First-principles data

CoNi2Cu (space group #160) was studied in GGA-PBEsol, where its calculated band gap equals 0.00 eV.

Within GGA-PBEsol, Ni3Cu3Al2 (space group #115) (biaxially strained by -1.5% in the (110) plane) is found to have a calculated band gap of 0.00 eV.